Calculated properties

crystal & symmetry & case & functional & average volume per atom [Å3/atom] \\
\hline
W3Ta2 & Fmmm & - & SevenNet-0 (machine-learned potential) & 17 \\
ordered ScIn0.5Ga0.5S3 & Cm & - & PBEsol & 21 \\
AgW3Ta & Cm & uniaxial [001] strain of -1% & EAM (force field) & 17 \\
HfSiC2 & P3m1 & (11-20)-plane biaxial strain: -1.5% & PBE & 13 \\
MgZnHfSnO6 & R3 & - & PBEsol & 11 \\
MoHfCN & P3m1 & - & MACE-MPA-0 (machine-learned potential) & 11 \\
Hf2ZrO6 & Immm & - & r2SCAN & 11 \\
Sn2GeSeTe2 & P-3m1 & - & optB88-vdW & 31 \\